Within HSE06, Ba2ICl3 in Cm is found to have a theoretical smallest direct gap of 5.391 eV. Within AM05, Mo2Co3Cu in R-3m is found to have a magnetic moment of 0.30 μB per atom. Within mBEEF, niggliite (PtSn) (+0.8% equibiaxial strain in (11-20)) is found to have a density of states within about 0.2 eV of the Fermi level of 0.341 states/eV per atom, a mean Fermi velocity of 10.33 10⁵ m/s, an energy relative to the unstrained cell of 0.751 meV/atom and a mean in-plane stress, positive in tension of 1.111 GPa. Bi4Te4I3Cl in Cm was studied in vdW-DF3-opt1, where its theoretical band gap equals 1.08 eV. HfAsSb in P4/nmm was studied in PET-MAD-S 1.6 (machine-learned potential), where its bulk modulus equals 105 GPa. NaCl-type BaO (-1% equibiaxial strain in (001)) was studied in PET-OMat-S (machine-learned potential), where its lowest optical phonon at the zone centre (negative if imaginary) equals 59.96 cm⁻¹. PtNO2F6 in Cmmm (at 3 GPa) was studied in LDA, where its magnetic moment equals 0.10 μB per atom. Within rSCAN, ZrRu4Zn2Ge in P4/mmm is found to have a formation energy of -0.29 eV per atom.